## Cs4Ca4AsPSb2 (space group Aem2), at 3 GPa
HSE results
calculated band gap: 2.39 eV

## Cs2CrBr6 (space group Fm-3m), +2% uniaxial strain along [110]
MS-B86bl results
calculated band gap: 0.00 eV